Calculated properties

## B2CS (1 1 0) in No. 122, t_film = 10.2 Å
DFT (r2SCAN) results
VBM depth below vacuum: 5.35 eV